wurtzite GaN in P63mc, Tc on Ga's site, charge +2, spin 1, about C3v symmetry by r²SCAN on HSE06 geometries -> net spin magnetization summed over all Ga sites 0.17 electrons, net spin magnetization summed over all N sites 0.44 electrons, net spin magnetization summed over all Tc sites 1.39 electrons
reaction Rh(C2H4)2(Cp)* → Rh(C2H4)2* + (Cp)* on Rh(111) precovered with 10.2 O per nm², simulation cell of 1.57 nm² in the surface plane by rev-vdW-DF2 (remark: this method missed its lab check on clean surfaces' barriers; includes a transfer of charge that depends on the cell, and is probably overstated; the barrier may be too high, as the path starts above the reactants' lowest state; DFT didn't follow the whole path) -> activation energy from the adsorbed reactant 1.47 eV
4H-SiC, gallium-boron pair (Ga_Si–B_Si), 4H polytype, charge -1, spin 1/2, on the hexagonal site of Si and the hexagonal site of Si, about C1 symmetry, nucleus: B with 4 C at 1.67 to 1.82 Å, part of the defect, 1.67 Å from the atom with the most spin by HSE06 (remark: in a test radical the isotropic part was over 25% off the all-electron value) -> principal ¹¹B hyperfine coupling constant of smallest magnitude -16.2 MHz, intermediate-magnitude principal value of A(¹¹B) -19.8 MHz, largest-magnitude principal value of the ¹¹B hyperfine tensor -21.9 MHz, part of the ¹¹B hyperfine constant a_iso due to core-electron spin polarization -0.11 MHz
Pt(111) (clean surface), ordered monolayer of the carboxylic acid C3H6O2 (R-COOH → RCOO* + ½ H2, R = ethyl), grafting density 4.28 molecules/nm², 2 per simulation cell by rev-vdW-DF2 (remark: this kind of calculation missed its lab check; such changes were mostly too negative) -> work-function modification Δϕ due to the coating -2.03 eV
Si dangling bond back-bonded to three O atoms near the interface of SiO2 on Si0.75Ge0.25(110) strained to Si, 4.3 Å into the amorphous SiO2 from interface 2, total charge 0, reaction: Si-H + NH3 → Si-NH2 + H2 by r²SCAN (remark: one path at one site in one model; an end point may not be fully relaxed; may include a change elsewhere in the stack; the path dips below its start; the reactants have a lower arrangement; not checked against measurements) -> initial-state energy relative to the isolated neutral passivated site and gas-phase NH3 0.56 eV
AlH3I adsorbed on Al/Cu-terminated θ-CuAl2(101) by RPBE//rev-vdW-DF2 (remark: the same calculation in rev-vdW-DF2 missed its lab check) -> formation energy referenced to solid Al and gas-phase HI and H2 -0.92 eV
monoclinic HfO2 in P21/c, Hg on Hf's site, charge -1, spin 1/2, about C1 symmetry, nucleus: Hg with 6 O at 2.12 to 2.40 Å, part of the defect, 2.21 Å from the atom with the most spin by r²SCAN on HSE06 geometries -> site spin magnetisation (Voronoi-cell integration) 0.197 electrons
α-Al2O3 in R-3c, gallium-chlorine pair (Ga_Al–Cl_O), charge 0, spin 1/2, about C1 symmetry, nucleus: Cl with 3 Al at 2.13 to 2.23 Å and 1 Ga at 2.43 Å, part of the defect, 2.43 Å from the atom with the most spin by PBEsol on HSE06 geometries (remark: this charge is never the stable one; the sign means little, as η is near 1) -> ³⁵Cl nuclear quadrupole coupling constant e²qQ/h 13.7 MHz